Relaxed structures from a DFT study of Mg on In's site at the In core of the 90° Shockley partial in InP (F-43m)

They can include metastable forms and reference structures, such as a clean host or a free molecule. Learned potentials proposed many of the starting structures, and made any amorphous part.

The defect in the dipole's cell (In287MgP288, charge +1), relaxed in r2SCAN:
576
Lattice="20.4103 -20.5032 0.021 22.9027 20.5032 -0.0398 0 0 16.707" pbc="T T T"
P 11.419 -10.668 0.019
P 21.137 -7.262 0.005
P 28.304 -7.262 0.003
In 23.544 -6.397 0.002
In 30.703 -6.427 0.025
In 8.947 -6.343 0.016
P 30.782 -3.862 0.01
P 37.695 -3.927 -0.003
P 8.897 -3.8 0.015
P 23.694 -3.837 -0.001
In 18.918 -2.991 -0.001
In 26.099 -2.959 -0.008
P 3.591 -0.442 0.012
P 36.88 2.936 -0.013
P 22.066 2.986 -0.009
P 15.013 3.095 0.005
In 17.389 3.902 0.009
In 24.484 3.863 -0.013
In 10.301 3.956 0.001
P 17.444 6.445 0.011
P 24.597 6.417 -0.006
P 31.884 6.359 0.036
In 12.671 7.276 -0.006
In 19.838 7.284 0
In 27.018 7.263 -0.002
In 34.307 7.254 -0.011
P 12.653 9.81 -0.006
P 19.844 9.834 0.005
P 27.053 9.823 -0.009
In 15.05 10.638 0.038
In 22.241 10.694 -0.01
In 29.473 10.68 0.004
P 29.444 13.241 -0.019
P 22.187 13.253 -0.018
In 17.396 14.03 -0.004
In 24.593 14.103 -0.025
In 8.215 0.519 0.056
In 31.866 3.781 0.111
P 15.009 13.184 0.091
In 14.529 0.58 0.209
In 33.185 -3.085 0.288
P 33.932 -0.614 0.899
In 12.034 0.575 1.517
P 36.006 -0.627 1.736
P 12.78 -3.738 1.931
In 12.694 -6.29 2.046
P 30.045 -0.496 2.007
In 25.375 0.445 1.992
In 40.861 0.449 2.018
P 11.439 3.035 2.044
In 9.06 7.309 2.049
In 23.228 17.509 2.039
P 22.863 20.059 2.008
P 17.63 -17.507 2.078
In 20.039 -16.648 2.08
P 19.915 -14.095 2.084
P 27.08 -14.037 2.07
In 15.03 -13.264 2.092
In 22.318 -13.238 2.084
P 15.036 -10.687 2.089
P 22.286 -10.683 2.085
P 29.449 -10.66 2.084
In 31.861 -9.886 2.096
In 10.218 -9.757 2.11
In 17.461 -9.821 2.093
In 24.682 -9.816 2.087
P 31.846 -7.352 2.097
P 17.516 -7.255 2.099
P 24.72 -7.263 2.088
P 10.244 -7.175 2.092
In 19.941 -6.403 2.094
In 27.119 -6.417 2.086
P 27.226 -3.861 2.078
P 5.221 -3.819 2.104
P 20.097 -3.842 2.098
In 36.515 -3.139 2.1
In 15.264 -2.967 2.08
In 22.52 -2.969 2.083
In 29.621 -3.037 2.095
In 7.656 -2.942 2.092
P 15.89 -0.463 2.119
P 22.931 -0.427 2.058
In 4.789 0.434 2.111
In 18.261 0.419 2.108
P 4.39 2.978 2.061
P 18.511 2.977 2.093
P 25.705 2.991 2.063
In 35.545 3.722 2.075
In 28.16 3.823 2.072
In 6.735 3.928 2.054
In 13.801 3.947 2.064
In 20.903 3.852 2.088
P 35.509 6.317 2.063
P 21.007 6.409 2.089
P 28.243 6.39 2.08
P 13.848 6.478 2.093
In 30.677 7.239 2.128
In 16.254 7.269 2.1
In 23.407 7.279 2.085
P 16.249 9.813 2.119
P 23.438 9.838 2.082
P 30.709 9.819 2.091
In 18.641 10.665 2.095
In 25.849 10.695 2.078
P 18.588 13.217 2.094
P 25.814 13.257 2.067
In 20.975 14.086 2.073
In 28.231 14.122 2.069
P 20.841 16.643 2.051
In 34.227 -6.533 2.225
P 7.233 -0.386 2.206
P 33.033 2.884 2.248
P 34.166 -3.996 2.41
In 32.349 0.418 2.649
P 12.342 -0.445 3.877
P 39.57 -0.438 4.035
In 28.821 0.428 4.04
In 37.087 0.428 3.982
In 11.674 -2.93 4.071
P 3.528 -0.454 4.136
P 26.434 -0.438 4.134
In 1.127 0.434 4.129
P 14.933 2.97 4.131
P 36.852 2.971 4.143
P 7.88 3.106 4.134
In 39.291 3.841 4.121
In 10.266 3.955 4.125
P 10.259 6.492 4.127
P 29.514 13.309 4.15
P 24.432 16.644 4.134
In 19.638 17.525 4.126
P 21.224 -17.52 4.17
In 23.618 -16.655 4.172
P 16.277 -14.103 4.175
P 23.505 -14.103 4.173
In 18.697 -13.245 4.172
In 25.892 -13.234 4.175
P 11.422 -10.684 4.188
P 18.677 -10.686 4.175
P 25.852 -10.687 4.177
In 28.246 -9.856 4.175
In 13.838 -9.777 4.175
In 21.089 -9.829 4.175
P 21.139 -7.271 4.177
P 28.248 -7.319 4.178
P 13.869 -7.2 4.163
In 30.661 -6.586 4.19
In 16.314 -6.371 4.189
In 23.543 -6.402 4.175
In 9.037 -6.242 4.176
P 30.641 -4.064 4.167
P 37.704 -3.903 4.201
P 16.447 -3.808 4.204
P 23.684 -3.845 4.171
P 9.07 -3.633 4.174
In 3.932 -3 4.171
In 18.905 -2.972 4.188
In 26.089 -2.985 4.165
P 19.348 -0.436 4.239
In 14.727 0.398 4.202
In 21.78 0.435 4.18
P 29.353 2.946 4.183
P 22.087 2.985 4.17
In 17.321 3.834 4.17
In 24.504 3.855 4.157
P 31.879 6.349 4.24
P 17.412 6.391 4.186
P 24.616 6.418 4.165
In 34.309 7.234 4.158
In 12.658 7.297 4.176
In 19.808 7.25 4.176
In 27.036 7.278 4.164
P 12.644 9.833 4.179
P 19.829 9.806 4.178
P 27.081 9.847 4.161
In 15.054 10.619 4.215
In 22.225 10.675 4.17
In 29.504 10.728 4.168
P 22.174 13.232 4.161
In 17.396 14.045 4.187
In 24.576 14.087 4.152
In 8.358 0.582 4.333
In 31.848 3.771 4.33
P 15.028 13.157 4.266
In 32.926 -3.12 4.49
P 32.25 -0.632 5.127
In 10.839 0.584 5.626
P 30.171 -0.63 5.95
P 36.126 -0.501 6.13
In 40.807 0.432 6.131
P 5.201 -3.856 6.246
In 29.583 -3.123 6.241
In 7.614 -2.942 6.227
P 6.974 -0.449 6.245
P 4.378 2.983 6.243
P 11.435 3.031 6.173
In 6.745 3.898 6.236
In 13.825 3.859 6.224
In 28.126 3.853 6.245
P 13.838 6.413 6.243
P 35.558 6.403 6.249
In 9.061 7.296 6.219
In 25.846 10.676 6.249
P 25.802 13.237 6.237
In 20.97 14.089 6.245
In 28.219 14.091 6.229
P 20.828 16.648 6.22
In 23.215 17.514 6.217
P 22.834 20.065 6.164
P 17.599 -17.519 6.254
In 20.014 -16.658 6.256
P 19.901 -14.103 6.264
P 27.082 -14.06 6.27
In 15.073 -13.223 6.267
In 22.307 -13.247 6.263
P 15.055 -10.658 6.262
P 22.277 -10.691 6.267
P 29.449 -10.667 6.263
In 31.855 -9.869 6.29
In 10.22 -9.774 6.273
In 17.48 -9.816 6.265
In 24.674 -9.826 6.265
P 17.532 -7.257 6.264
P 24.707 -7.274 6.268
P 31.845 -7.331 6.301
P 10.234 -7.187 6.265
In 19.954 -6.405 6.267
In 27.108 -6.447 6.272
In 12.676 -6.31 6.266
P 27.191 -3.894 6.265
P 20.108 -3.848 6.267
P 12.741 -3.723 6.281
In 22.529 -2.976 6.264
In 36.507 -3.048 6.273
In 15.248 -2.93 6.305
P 22.932 -0.435 6.274
In 4.613 0.427 6.252
In 18.117 0.428 6.317
In 25.344 0.459 6.252
P 18.486 2.973 6.262
P 25.685 3.002 6.258
In 20.892 3.839 6.254
In 35.639 3.844 6.274
P 21 6.399 6.262
P 28.232 6.412 6.261
In 16.234 7.248 6.274
In 23.404 7.264 6.252
In 30.664 7.263 6.303
P 16.242 9.795 6.3
P 23.434 9.824 6.255
P 30.703 9.835 6.265
In 18.636 10.647 6.266
P 18.591 13.197 6.265
In 34.237 -6.525 6.369
P 15.655 -0.388 6.429
P 33.22 2.94 6.429
P 34.191 -3.983 6.485
In 33.845 0.465 6.818
P 10.557 -0.441 8.008
In 29.123 0.437 8.193
In 37.361 0.403 8.165
In 10.289 3.927 8.243
P 21.217 -17.522 8.347
In 23.609 -16.652 8.343
In 25.893 -13.202 8.344
P 13.89 -7.221 8.342
P 8.853 -3.827 8.337
In 3.956 -3.009 8.337
In 26.103 -2.958 8.347
In 11.27 -2.914 8.261
P 3.489 -0.468 8.347
P 39.748 -0.455 8.272
P 26.635 -0.431 8.264
In 1.073 0.426 8.325
In 8.179 0.425 8.279
In 21.74 0.437 8.346
P 36.878 2.934 8.342
P 7.94 2.989 8.297
P 29.39 2.977 8.311
P 15.001 3.097 8.338
In 24.483 3.861 8.344
In 39.291 3.851 8.319
P 24.596 6.416 8.349
P 10.255 6.462 8.298
In 34.308 7.25 8.342
In 12.661 7.262 8.323
P 12.649 9.799 8.341
P 27.053 9.821 8.344
In 22.236 10.687 8.342
P 22.178 13.244 8.335
P 29.441 13.238 8.329
In 17.392 14.026 8.349
In 24.583 14.091 8.325
P 24.446 16.649 8.305
In 19.637 17.492 8.317
P 16.281 -14.095 8.358
P 23.511 -14.097 8.352
In 18.699 -13.239 8.356
P 11.419 -10.67 8.37
P 18.677 -10.68 8.357
P 25.875 -10.656 8.354
In 13.842 -9.795 8.356
In 21.088 -9.823 8.355
In 28.278 -9.82 8.354
P 21.14 -7.264 8.359
P 28.304 -7.267 8.36
In 8.956 -6.387 8.354
In 16.334 -6.4 8.356
In 23.546 -6.397 8.357
In 30.702 -6.429 8.379
P 30.782 -3.864 8.364
P 37.691 -3.93 8.35
P 16.481 -3.843 8.357
P 23.698 -3.837 8.354
In 18.927 -2.991 8.36
P 19.326 -0.45 8.376
P 22.063 2.985 8.351
In 17.381 3.897 8.351
P 17.439 6.439 8.362
P 31.884 6.359 8.389
In 19.832 7.278 8.351
In 27.018 7.261 8.352
P 19.839 9.829 8.358
In 15.045 10.632 8.386
In 29.474 10.675 8.355
P 15.006 13.178 8.443
In 31.867 3.78 8.464
In 33.185 -3.086 8.642
In 14.56 0.585 8.56
P 33.933 -0.615 9.253
In 12.032 0.641 9.764
P 36.006 -0.63 10.092
P 12.731 -3.686 10.307
In 25.379 0.446 10.348
P 11.447 3.075 10.324
In 6.757 3.899 10.346
P 17.626 -17.51 10.437
In 20.033 -16.648 10.439
P 19.912 -14.096 10.441
P 27.088 -14.066 10.424
In 15.029 -13.267 10.447
In 22.314 -13.238 10.438
P 15.037 -10.689 10.445
P 22.286 -10.684 10.441
P 29.452 -10.688 10.439
In 31.86 -9.895 10.443
In 17.463 -9.827 10.447
In 24.682 -9.817 10.441
P 31.844 -7.36 10.449
P 24.722 -7.265 10.442
P 10.235 -7.182 10.446
In 19.945 -6.408 10.448
In 27.12 -6.42 10.442
In 12.671 -6.282 10.4
P 27.228 -3.863 10.433
P 5.204 -3.845 10.443
In 15.271 -2.953 10.427
In 22.525 -2.97 10.437
In 29.623 -3.038 10.449
P 7.131 -0.468 10.416
P 30.048 -0.497 10.359
P 22.936 -0.428 10.419
In 4.672 0.424 10.402
In 40.849 0.446 10.387
P 4.397 2.978 10.409
P 18.491 2.977 10.446
P 25.705 2.991 10.419
In 35.544 3.721 10.43
In 20.891 3.848 10.444
In 28.161 3.823 10.426
In 13.814 3.971 10.395
P 35.507 6.317 10.419
P 20.999 6.405 10.442
P 28.242 6.39 10.434
P 13.845 6.495 10.435
In 9.073 7.276 10.391
In 16.255 7.274 10.45
In 23.401 7.273 10.439
P 23.432 9.832 10.435
P 30.707 9.818 10.446
In 18.64 10.665 10.448
In 25.844 10.684 10.432
P 18.586 13.216 10.447
P 25.803 13.246 10.419
In 20.972 14.084 10.427
In 28.221 14.095 10.422
P 20.837 16.64 10.406
In 23.223 17.506 10.393
P 22.848 20.055 10.39
In 10.219 -9.769 10.464
P 17.521 -7.262 10.455
P 20.104 -3.848 10.454
In 36.513 -3.142 10.454
In 7.642 -3.019 10.474
P 15.831 -0.448 10.525
In 18.227 0.423 10.494
In 30.677 7.237 10.482
P 16.247 9.815 10.471
In 34.225 -6.538 10.577
P 33.033 2.883 10.602
P 34.165 -4 10.764
In 32.351 0.417 11.002
P 12.044 -0.34 12.28
In 37.084 0.428 12.341
P 39.566 -0.44 12.403
In 28.826 0.428 12.392
In 10.358 3.914 12.438
P 21.235 -17.521 12.524
In 23.626 -16.653 12.522
P 16.276 -14.106 12.529
P 23.506 -14.105 12.527
In 18.695 -13.246 12.528
In 25.892 -13.238 12.518
P 11.421 -10.68 12.546
P 18.677 -10.688 12.53
P 25.855 -10.693 12.527
In 28.252 -9.867 12.525
In 13.834 -9.768 12.522
In 21.088 -9.83 12.529
P 21.141 -7.273 12.531
P 28.25 -7.329 12.531
P 13.863 -7.186 12.506
In 30.661 -6.59 12.543
In 16.313 -6.372 12.538
In 23.544 -6.402 12.528
In 9.033 -6.278 12.546
P 30.641 -4.068 12.521
P 16.445 -3.809 12.546
P 23.687 -3.847 12.524
P 9.057 -3.667 12.535
In 3.94 -3.01 12.526
In 18.904 -2.976 12.535
In 26.091 -2.985 12.518
In 11.632 -2.899 12.495
P 3.556 -0.456 12.511
P 26.44 -0.439 12.486
In 1.139 0.432 12.497
In 21.775 0.434 12.535
In 7.823 0.657 12.515
P 29.355 2.946 12.537
P 14.897 2.984 12.485
P 22.08 2.984 12.524
P 36.851 2.97 12.498
P 7.93 3.14 12.493
In 17.307 3.829 12.526
In 39.289 3.839 12.477
In 24.499 3.854 12.511
P 17.403 6.388 12.539
P 24.612 6.416 12.519
P 10.262 6.452 12.486
In 19.803 7.247 12.53
In 34.309 7.237 12.514
In 12.657 7.295 12.524
In 27.033 7.275 12.519
P 12.639 9.83 12.532
P 19.827 9.804 12.532
P 27.077 9.844 12.516
In 22.224 10.674 12.524
In 29.501 10.72 12.527
P 22.175 13.232 12.514
P 29.504 13.302 12.507
In 17.394 14.043 12.541
In 24.577 14.086 12.506
P 24.438 16.644 12.486
In 19.638 17.524 12.483
P 37.703 -3.904 12.556
P 19.34 -0.439 12.599
In 14.582 0.422 12.561
P 31.879 6.35 12.594
In 15.052 10.616 12.567
P 15.025 13.154 12.619
In 31.849 3.773 12.684
In 32.926 -3.123 12.843
P 32.25 -0.634 13.48
P 30.172 -0.631 14.303
P 36.121 -0.502 14.485
In 40.821 0.434 14.491
In 11.357 0.634 14.494
P 22.855 20.068 14.533
P 17.606 -17.518 14.607
In 20.022 -16.659 14.61
P 19.903 -14.104 14.618
P 27.089 -14.047 14.616
In 15.071 -13.22 14.617
In 22.307 -13.247 14.617
P 15.052 -10.656 14.607
P 22.277 -10.691 14.62
P 29.454 -10.677 14.615
In 31.857 -9.869 14.647
In 10.221 -9.761 14.635
In 17.477 -9.814 14.616
In 24.673 -9.825 14.613
P 17.53 -7.256 14.613
P 24.707 -7.274 14.619
P 10.239 -7.177 14.637
In 19.952 -6.406 14.617
In 27.108 -6.447 14.621
In 12.681 -6.271 14.611
P 20.107 -3.851 14.615
P 27.19 -3.895 14.618
P 5.213 -3.837 14.604
P 12.743 -3.703 14.643
In 29.583 -3.124 14.594
In 7.658 -3.011 14.631
In 22.527 -2.979 14.615
In 36.507 -3.048 14.627
In 15.223 -2.945 14.643
P 7.139 -0.446 14.639
P 22.942 -0.439 14.619
In 4.689 0.43 14.607
In 25.349 0.459 14.601
P 4.402 2.982 14.59
P 18.473 2.971 14.616
P 25.686 3.002 14.609
P 11.457 3.134 14.589
In 20.884 3.837 14.606
In 35.638 3.846 14.628
In 6.752 3.922 14.627
In 13.887 3.916 14.609
In 28.126 3.854 14.598
P 20.997 6.399 14.615
P 28.232 6.413 14.615
P 35.557 6.404 14.604
P 13.843 6.454 14.606
In 9.076 7.285 14.581
In 16.249 7.264 14.631
In 23.403 7.266 14.606
P 23.435 9.827 14.609
P 30.705 9.838 14.622
In 18.642 10.654 14.62
In 25.848 10.682 14.604
P 18.596 13.203 14.619
P 25.808 13.245 14.592
In 20.975 14.094 14.599
In 28.226 14.101 14.594
P 20.837 16.653 14.574
In 23.225 17.517 14.573
P 31.845 -7.332 14.656
In 34.238 -6.526 14.723
In 18.074 0.427 14.658
In 30.664 7.265 14.658
P 16.246 9.808 14.655
P 34.19 -3.984 14.839
P 15.597 -0.385 14.752
P 33.219 2.941 14.783
In 33.842 0.466 15.173
P 10.502 -0.531 16.521
In 29.122 0.436 16.546
In 37.36 0.405 16.516
Mg 11.317 -2.977 16.646
P 39.747 -0.455 16.621
P 26.635 -0.431 16.616
P 21.231 -17.524 16.695
In 23.621 -16.655 16.703
P 16.28 -14.092 16.709
P 23.515 -14.099 16.701
In 18.699 -13.236 16.709
In 25.891 -13.192 16.699
P 18.674 -10.676 16.71
P 25.875 -10.648 16.701
In 13.843 -9.792 16.702
In 21.087 -9.821 16.709
In 28.278 -9.814 16.701
P 13.891 -7.227 16.679
In 16.328 -6.392 16.703
P 16.478 -3.837 16.7
In 3.975 -2.996 16.707
P 19.335 -0.452 16.692
In 1.143 0.427 16.673
In 21.745 0.438 16.681
P 29.389 2.976 16.664
P 7.938 3.054 16.688
In 39.293 3.854 16.67
P 10.262 6.485 16.675
P 24.462 16.663 16.659
In 19.641 17.493 16.67
